DFT results

With HSE06, we obtain for Y3SbBi2 (space group P-3m1) a density of states within about 0.2 eV of the Fermi level of 0.099 states/eV per atom, a shear modulus (Hill average) of 36.55 GPa, a Young's modulus (Hill average) of 91.09 GPa, an elastic constant C11 of 105.8 GPa, an elastic constant C12 of 30.96 GPa and an elastic constant C13 of 42.76 GPa.

With LDA (VWN), we obtain for Sc3IrGaAl2Ge2 (space group Amm2) a density of states within about 0.2 eV of the Fermi level of 0.288 states/eV per atom.

With r2SCAN, we obtain for RhTaO4 (space group Cmmm) a density of states within about 0.2 eV of the Fermi level of 0.064 states/eV per atom.

Calculations on NbPt2Zn3 (space group P4/mmm) (same cell size and shape as NbNi2Zn3) with PBEsol yield a density of states within about 0.2 eV of the Fermi level of 0.274 states/eV per atom, a Drude plasma energy (mean over directions) of 5.083 eV, a Drude plasma energy (in the basal plane) of 5.260 eV, a Drude plasma energy (along c) of 4.710 eV, a resistivity times mean free path, ρλ (mean over directions) of 14.96 10⁻¹⁶ Ω m² and a resistivity times mean free path, ρλ (in the basal plane) of 13.85 10⁻¹⁶ Ω m².

Calculations on TiIrPt (space group P6_3/mmc) with optB88-vdW yield a density of states within about 0.2 eV of the Fermi level of 0.632 states/eV per atom.

With r2SCAN, we obtain for CuAuZnPbSe4 (space group I-4) (same cell size and shape as CuAuZnGeSe4) a density of states within about 0.2 eV of the Fermi level of 0.242 states/eV per atom.

Calculations on Ti2Zr3WC3 (space group P3m1) (same cell size and shape as Ti2Ta3WC3) with SOGGA yield a density of states within about 0.2 eV of the Fermi level of 0.837 states/eV per atom.

With LDA (VWN)+SOC, we obtain for Mg2Y3Sn (space group P-3m1) a density of states within about 0.2 eV of the Fermi level of 0.781 states/eV per atom.